First-principles data

formula & space group & case & theory & remark & surface energy per unit area [J m⁻²] \\
\hline
Ag15MgCd8AlGe7Se32 & P1 & (10-1) surface & DFT-r2SCAN & - & 0.33 \\
RhIrP(111) surface & F$\bar{4}$3m, no. 216 & - & DFT-r2SCAN & - & 1.87 \\
ordered Mg$_{0.2}$Zn$_{0.8}$O(130) surface & Pna2$_1$, no. 33 & - & DFT-r2SCAN & - & 1.22 \\
NdErNi(010) surface & Cmcm, no. 63 & nonmagnetic calculation & DFT-r2SCAN & - & 0.81 \\
W3Al & P4/nmm & (001) surface & DFT-PBEsol & - & 1.53 \\
LiGaSiO$_4$(110) surface & Imma, no. 74 & - & DFT-r2SCAN & - & 1.02 \\
Ag$_2$CdO(CO$_3$) & Pmma, no. 51 & (110) face & r2SCAN+rVV10 & - & 0.66 \\
Li$_5$RhPd$_4$In$_6$(211) surface & F$\bar{4}$3m, no. 216 & - & r2SCAN+rVV10 & perhaps lowered by a distortion & 1.14 \\
TlBi$_2$(30$\bar{3}$1) surface & P6/mmm, no. 191 & - & r2SCAN+rVV10 & - & 0.48 \\
Mg$_{25}$Al$_2$O$_{28}$(112) surface & C2/m, no. 12 & - & DFT-r2SCAN & may be polar & 1.17 \\
AlTi$_6$O$_3$(01$\bar{1}$3) surface & P$\bar{3}$m1, no. 164 & - & DFT-r2SCAN & perhaps lowered by a distortion & 1.67 \\
RuNbO4 & P21/c & (11-1) surface & DFT-r2SCAN & - & 1.28 \\
CuTaO3 & Pnma & (120) surface & DFT-r2SCAN & - & 0.63 \\
AcGe$_3$(10$\bar{1}$1) surface & P6$_3$/mmc, no. 194 & - & DFT-r2SCAN & - & 0.54 \\
Sc$_2$VO$_5$(001) surface & Cmc2$_1$, no. 36 & - & r2SCAN+rVV10 & may be polar & 1.09 \\
BaBe$_3$O$_4$(10$\bar{1}$4) surface & P6$_3$22, no. 182 & - & DFT-r2SCAN & - & 1.21 \\
CsLi$_4$BaSrLaAl$_{12}$N$_{16}$(101) surface & I$\bar{4}$, no. 82 & - & DFT-r2SCAN & may be polar & 1.54 \\
CuAlS2 & P-4m2 & (001) surface & r2SCAN+rVV10 & - & 0.63 \\
Zn$_3$As$_2$Se$_6$(110) surface & I$\bar{4}$3m, no. 217 & - & r2SCAN+rVV10 & - & 0.56 \\
Ca$_3$Ga$_3$SbSi$_2$O$_{14}$(21$\bar{3}$1) surface & P321, no. 150 & - & DFT-r2SCAN & may be polar & 1.32 \\
Zr$_4$V$_2$W$_3$Re$_3$(10$\bar{1}$7) surface & R$\bar{3}$m, no. 166 & - & DFT-r2SCAN & - & 3.09 \\
Li4Ta3Mo4Re3N16 & Amm2 & (413) surface & DFT-r2SCAN & may be polar & 2.33 \\
V2W2O11 & P-1 & (001) surface & r2SCAN+U+rVV10 & - & 0.52 \\
ScInTe2 & R-3m & (10-17) surface & DFT-r2SCAN & - & 0.26 \\